First-principles data

* K5AgO2Po in P4/mmm: PET-MAD-S 1.6 (machine-learned potential) isotropic shear modulus μ (Hill approximation) 10.52 GPa, polycrystalline Young's modulus (Hill) 27.46 GPa, second-order elastic constant C11 43.89 GPa, second-order elastic constant C12 9.89 GPa, second-order elastic constant C13 14.07 GPa, second-order elastic constant C33 48.27 GPa
* ordered Al0.5In0.5O in I4mm, -2% [110] uniaxial strain: r2SCAN meta-GGA strain-induced change in total energy 5.412 meV/atom, uniaxial stress (tension positive) -5.833 GPa
* TiZnAl2 in I4/mmm: BEEF-vdW density of states N(E) averaged over approximately EF ± 0.2 eV 0.843 states/eV per atom, mean carrier speed at the Fermi energy 3.712 10⁵ m/s, direction-averaged ωp 4.703 eV, unscreened plasma energy in the basal plane 4.718 eV, unscreened plasma frequency along c 4.672 eV, ρ0λ averaged over transport directions 9.555 10⁻¹⁶ Ω m²
* MoW3Ge8 in Immm: DFT (PBEsol) calculated band gap 0.0 eV
* FePdCu2 in P4mm: HSE06 hybrid DFT (remark: doubtful: the run may have ended in a false, metastable or unconverged electronic or spin state) minimum optical phonon frequency ω_min at the Γ point (imaginary modes negative) -27.13 cm-1
* Cs4BeSb2 in R-3m: r2SCAN meta-GGA minimum optical phonon frequency ω_min at the Γ point (imaginary modes negative) 24.70 cm-1, average ε∞ 4.535, directionally averaged long-wavelength refractive index 2.130
* ScNi2Si in P63/mmc: r2SCAN meta-GGA basal-plane resistivity due to electron-phonon scattering at 300 K 10.44 uOhm cm, ρph(300 K) along c 34.21 uOhm cm, λep 0.285, electron mean free path (EMFP) at 300 K 9.404 nm
* Ba2Ir in P63mc: r2SCAN+SOC cell volume per atom 44 Å³ per atom
* CuSi in Immm: MS-PBEl density of states N(E) averaged over approximately EF ± 0.2 eV 0.246 states/eV per atom, mean carrier speed at the Fermi energy 8.512 10⁵ m/s
* ordered CsCuClI0.5Br0.5 in Amm2: r2SCAN+D4 electron effective mass 0.33 m₀
* AgCu2AsTe4 in Pmn21: r2SCAN meta-GGA (remark: without LO-TO splitting) highest-frequency Γ mode without LO–TO splitting 199 cm-1
* CsGeAs in P3m1: PET-OMat-S (machine-learned potential) isotropic shear modulus μ (Hill approximation) 7.74 GPa, polycrystalline Young's modulus (Hill) 21.02 GPa, second-order elastic constant C11 39.95 GPa, second-order elastic constant C12 16.77 GPa, second-order elastic constant C13 17.10 GPa, second-order elastic constant C33 40.87 GPa
* Ta2C in P-31m: LAK (remark: doubtful: it includes the strain energy of another functional's geometry) formation energy -0.6 eV per atom [observed: Ta2C (P-3m1): formation enthalpy -210 kJ/mol (298.15 K)]
* Mg2AgInSe4 in Cm: HSE06 hybrid DFT calculated band gap 1.1 eV
* GaAl2BAs4 in P3m1, lattice parameters set to GaAl2BP4 values: HSE06 hybrid DFT calculated minimum direct band gap 0.974 eV
* SnHgS2 in P-3m1: PET-OMAD-S (machine-learned potential) cell volume per atom 25 Å³ per atom